DFT results

SrSn3Se4 (Cmmm) by PET-OMat-S (machine-learned potential) (remark: without LO-TO splitting) → maximum zone-center phonon frequency (no LO-TO splitting) 142 cm⁻¹